DFT results

Q: What does PBEsol+D3(BJ) give for the (100) surface of Mg2AgAlS4 (I-42m) (8.5 Å film)?
A: The calculated VBM–CBM gap is 1.52 eV.